DFT (r2SCAN) run on Sr2Zn (I4/mmm) finished: total magnetic moment per atom = 0.00 μB/atom
r²SCAN+rVV10 run on ThIBr (P3m1) finished: total magnetic moment per atom = 0.00 μB/atom
DFT (r2SCAN) run on α-lithium iridate (C2/m) finished: total magnetic moment per atom = 0.00 μB/atom
DFT (r2SCAN) run on CsTlNpF6 (P312) finished: total magnetic moment per atom = 0.33 μB/atom
r²SCAN+D3 run on Ni2Mo3O8 (P63mc) (remark: D3 may have made this false) finished: total magnetic moment per atom = 0.31 μB/atom
DFT (r2SCAN) run on Sr4RhGe (C2/c) finished: total magnetic moment per atom = 0.00 μB/atom
DFT (r2SCAN) run on Li2UNpN4 (I-4m2) finished: total magnetic moment per atom = 0.38 μB/atom
DFT (r2SCAN) run on YbCr2Si2 (I4/mmm) finished: total magnetic moment per atom = 0.06 μB/atom
r²SCAN+rVV10 run on Sr3GaSb (C2/m) finished: total magnetic moment per atom = 0.00 μB/atom
r²SCAN+rVV10 run on Ba6TeS4 (Cmcm) finished: total magnetic moment per atom = 0.00 μB/atom
DFT (r2SCAN) run on MnFeGa12 (Pm) finished: total magnetic moment per atom = 0.00 μB/atom
r²SCAN+rVV10 run on RbMnS2 (C2/c) finished: total magnetic moment per atom = 0.00 μB/atom
r²SCAN+rVV10 run on RbNpH2Cl8 (P-1) finished: total magnetic moment per atom = 0.00 μB/atom
r²SCAN+rVV10 run on CeAgI4 (P2/m) finished: total magnetic moment per atom = 0.00 μB/atom
DFT (r2SCAN) run on Ba5TaN4F2 (Amm2) finished: total magnetic moment per atom = 0.00 μB/atom
DFT (r2SCAN) run on Co5GaS8 (F-43m) finished: total magnetic moment per atom = 0.00 μB/atom